First-principles data

Crystal, System, Method, Remark, "150 °C rate constant for desorption as the intact molecule, as log10(k/s⁻¹)"
clean (0001) facet of Ru, "bis(cyclopentadienyl)cobalt adsorbed on a full inhibitor layer of acetic acid (bound by AcOH → C2H3O2* + ½ H2; 7.6 per nm²), 1.57 nm² cell", transition-state theory on optB88-vdW//r2SCAN+rVV10, not checked against measurements; with estimated vibrations, 12.4